1. Ga4TeSeS2 (space group Cm): MS2 (remark: doubtful: it includes the strain energy of another functional's geometry) E_form -0.5 eV per atom
2. (001)-oriented monoclinic Mg₂Ag₅ surface (space group C2/m), 13.2 Å slab: DFT-PBE density of electronic states g(E) within roughly 0.2 eV on either side of the Fermi level 0.315 states/eV per atom
3. (11-20)-oriented hexagonal ThCd₂ surface (space group P6/mmm), 12.6 Å slab: DFT-PBEsol surface formation energy 1.1 J m⁻²
4. MgZnO2 (space group P4/mmm), neutral Mg vacancy, under +3% of biaxial strain in the (001) plane, 32-atom cell: DFT-PBE (remark: doubtful: the moment doesn't fit the electron count, so bands are partly filled on this k-mesh) total spin magnetic moment of the cell 0.558 μB, maximum site-projected spin moment 0.037 μB
5. (001)-oriented orthorhombic Ti₄NbN₅ surface (space group Immm), 15.0 Å slab: DFT (LDA) density of electronic states g(E) within roughly 0.2 eV on either side of the Fermi level 0.419 states/eV per atom
6. GaS, sheet: PW91 CBM depth below vacuum 4.0 eV
7. (100)-oriented B19 WIr surface, 6.7 Å slab: DFT-PBEsol electron work function 5.2 eV
8. trigonal WNbS₃Te (space group P3m1), As at the S position (As_S) (site 3 of 3), x_As = 16.7%: PBE+D3(BJ) cell parameter a 3.277 angstrom, cell parameter along the c axis 12.49 angstrom, average nearest-neighbor distance at the 3-coordinate dopant site 2.581 angstrom, ΔV_atom/V_atom 0.835 %